Calculated properties

compound; symmetry; case; theory; remark; result; observed
strontium hexafluoroplumbate; R-3, rhombohedral; -; DFT (LDA); -; "average ε∞ 2.837; isotropically averaged refractive index n(λ → ∞) 1.684; optical anisotropy Δn (ne − no) 0.087"; -
La2TeSeO6F2; P1; -; DFT-PBEsol; -; "average ε∞ 3.176; isotropically averaged refractive index n(λ → ∞) 1.782"; -
ordered Mg0.25Cd0.75S0.5Se0.5; Pm, monoclinic; -; DFT-PBEsol; doubtful; "average ε∞ 6.235; isotropically averaged refractive index n(λ → ∞) 2.497"; -
InLaCN2O2; P3m1, trigonal; -; DFT (LDA); -; "average ε∞ 4.852; isotropically averaged refractive index n(λ → ∞) 2.203; optical anisotropy Δn (ne − no) 0.367"; -
ordered AgBr0.5Cl0.5; Cmmm, orthorhombic; -; DFT-PBEsol; doubtful; "average ε∞ 4.325; isotropically averaged refractive index n(λ → ∞) 2.080"; -
Be4HgS5; I-4m2, tetragonal; under uniaxial strain of -1% in the [110] direction; r²SCAN+D4; -; "average ε∞ 5.671; isotropically averaged refractive index n(λ → ∞) 2.381"; -
Rb2HgGeSe4; I-42m; -; DFT-r2SCAN; -; "average ε∞ 5.253; isotropically averaged refractive index n(λ → ∞) 2.292"; -
Zn2SeTe; I-42d; -; DFT-PBEsol; doubtful; "average ε∞ 8.370; lattice thermal conductivity (κxx + κyy + κzz)/3 at 300 K 10.67 W/mK; in-plane (⊥ c) lattice thermal conductivity at 300 K 10.63 W/mK; phonon thermal conductivity along the c-axis at 300 K 10.74 W/mK; κl,avg (300 K, no isotope scattering) 11.05 W/mK; isotropically averaged refractive index n(λ → ∞) 2.893"; -
ordered Cs1.5Rb0.5PdTe2; C2, monoclinic; at 1 gigapascals; DFT-r2SCAN; doubtful; "average ε∞ 6.624; isotropically averaged refractive index n(λ → ∞) 2.574"; -
SnNa2Cl4F2; C2/m, monoclinic; -; r²SCAN+D3(BJ)-ATM; -; "average ε∞ 2.634; isotropically averaged refractive index n(λ → ∞) 1.623"; -
AuRb3SeS; R3c, rhombohedral; -; HLE16; -; "average ε∞ 2.793; isotropically averaged refractive index n(λ → ∞) 1.671; optical anisotropy Δn (ne − no) 0.266"; -
CsK3Au2BiSb; Pm; -; r²SCAN+D4; doubtful; "average ε∞ 7.188; isotropically averaged refractive index n(λ → ∞) 2.681"; -
ordered Sr0.5Ca0.5AlSiO4F; C2, monoclinic; -; DFT-PBEsol; -; "average ε∞ 2.975; isotropically averaged refractive index n(λ → ∞) 1.725"; -
CaCu2Se2; P-3m1; -; DFT (LDA); doubtful; "average ε∞ 10.25; isotropically averaged refractive index n(λ → ∞) 3.201"; -
MgGa2Se4; P-42m; -; DFT-PBEsol; doubtful; "average ε∞ 6.976; isotropically averaged refractive index n(λ → ∞) 2.641"; -
ZrZnCu2Se4; I-42m, tetragonal; shear strain of +4.5% between the [001] and [100] directions; DFT-r2SCAN; doubtful; "average ε∞ 9.002; isotropically averaged refractive index n(λ → ∞) 3.000"; -
CdLi2SiSeSTe2; Cm, monoclinic; -; DFT-PBEsol; doubtful; "average ε∞ 6.574; isotropically averaged refractive index n(λ → ∞) 2.564"; -
ordered Mg0.5Cd0.5F2; I4_1md, tetragonal; -; r²SCAN+D4; -; "average ε∞ 2.206; isotropically averaged refractive index n(λ → ∞) 1.485; optical anisotropy Δn (ne − no) 0.027"; -
Nowotny–Juza lithium zinc arsenide; -; at 6 gigapascals; DFT-PBEsol; doubtful; "average ε∞ 11.42; isotropically averaged refractive index n(λ → ∞) 3.380"; -
ordered Sr0.5Ca0.5O; I4_1/amd, tetragonal; -; DFT-PBEsol; -; "average ε∞ 3.869; isotropically averaged refractive index n(λ → ∞) 1.967; optical anisotropy Δn (ne − no) 0.001"; -
GaHgCdCsSe4; C2, monoclinic; -; DFT-PBEsol; doubtful; "average ε∞ 6.636; isotropically averaged refractive index n(λ → ∞) 2.576"; -
Cu2NaPSe4; I-42m, tetragonal; -; DFT-PBEsol; doubtful; "average ε∞ 10.03; isotropically averaged refractive index n(λ → ∞) 3.166"; -
Ga2BaSe2Te2; Cccm, orthorhombic; -; DFT-PBEsol; doubtful; "average ε∞ 7.718; isotropically averaged refractive index n(λ → ∞) 2.778"; -
greenockite (cadmium sulfide); -; under uniaxial strain of +1% in the [0001] direction; DFT-PBEsol; doubtful; "average ε∞ 6.275; isotropically averaged refractive index n(λ → ∞) 2.505"; "unstrained CdS (P63mc): electronic permittivity = 5.2; unstrained CdS (wurtzite, P63mc): refractive index = 2.506 (at 589 nm, 293 K)"
PbCaK2O4; P2/m, monoclinic; -; EV93; -; "average ε∞ 3.780; isotropically averaged refractive index n(λ → ∞) 1.944"; -
RbSbTe2; R3m, rhombohedral; -; DFT-PBEsol; doubtful; "average ε∞ 13.30; isotropically averaged refractive index n(λ → ∞) 3.647"; -
ordered LiIn0.5Al0.5S2; I-4, tetragonal; -; DFT-r2SCAN; -; "average ε∞ 4.326; isotropically averaged refractive index n(λ → ∞) 2.080; optical anisotropy Δn (ne − no) 0.051"; -
InCd2NaSe4; I-42m, tetragonal; -; HLE16; -; "average ε∞ 4.618; isotropically averaged refractive index n(λ → ∞) 2.149"; -
ordered Al0.8Ga0.2N; Immm, orthorhombic; (001) plane strained biaxially by -2.4%; HLE16; -; "average ε∞ 5.121; isotropically averaged refractive index n(λ → ∞) 2.263"; -
MgKRbGeO4; I-4, tetragonal; -; DFT-PBEsol; -; "average ε∞ 2.899; isotropically averaged refractive index n(λ → ∞) 1.703; optical anisotropy Δn (ne − no) -0.014"; -
Rb3Ag3Sb2; R-3m; -; HLE16; -; "average ε∞ 5.413; isotropically averaged refractive index n(λ → ∞) 2.327"; -
SnK2TeO6; R3, rhombohedral; -; DFT (LDA); -; "average ε∞ 3.175; isotropically averaged refractive index n(λ → ∞) 1.782; optical anisotropy Δn (ne − no) -0.166"; -